r2SCAN molecular dynamics gives the recoil ejection of O from the surface of bare (10-10) surface of wurtzite ZnO (8.016 eV primary knock-on atom O, 0.99 Å deeper than the outermost atom, 4 O–Zn bonds to the slab, directed along the normal toward vacuum, 1.34 nm² cell, 0 K, one simulation) a restoring force on O at 57.2 fs of 0.83 eV/Å and a restoring force on O at 74.89 fs of 0.41 eV/Å. r2SCAN molecular dynamics gives the recoil ejection of O from the surface of reconstructed clean m-HfO2(001) surface (13.89 eV primary knock-on atom O, 2.13 Å deeper than the outermost atom, 4 O–Hf bonds to the slab, directed along the normal toward vacuum, 1.06 nm² cell, 0 K, one simulation) a restoring force on O at 4.23 fs of 4.17 eV/Å, a restoring force on O at 8.79 fs of 4.11 eV/Å, a restoring force on O at 12.97 fs of 3.88 eV/Å, a restoring force on O at 18.6 fs of 4.90 eV/Å, a restoring force on O at 25.14 fs of 2.65 eV/Å and a restoring force on O at 31.26 fs of 2.80 eV/Å. r2SCAN molecular dynamics predicts that the recoil ejection of O from the surface of TiN(100) with each replaced N exchanged for 2 O, 8.4 per nm², starting from the bare surface (11.51 eV primary knock-on atom O, 0.21 Å deeper than the outermost atom, 3 O–Ti bonds to the slab, directed along the normal toward vacuum, 0.71 nm² cell, 0 K, one simulation) has a restoring force on O at 48.95 fs of 0.89 eV/Å and a restoring force on O at 63.02 fs of 0.32 eV/Å.